DFT results

Calculations on an individual NO molecule on an unsupported graphene monolayer containing a single-ring six-vacancy cluster with 6 O_C substitutions on its rim (in its physisorption well on the way in) with r2SCAN+rVV10 yield a greatest distance by which a membrane atom is displaced of 0.02 angstrom and a total m_spin of 1 μB.